## InAs (space group P42/mnm)
r2SCAN+rVV10 results
Bader partial charge averaged over In sites: 0.85 e
Bader partial charge averaged over As sites: -0.85 e

## CuGa5S8 (space group C2, #5)
r2SCAN meta-GGA results
Bader partial charge averaged over Cu sites: 0.54 e
Bader partial charge averaged over Ga sites: 1.30 e
Bader partial charge averaged over S sites: -0.88 e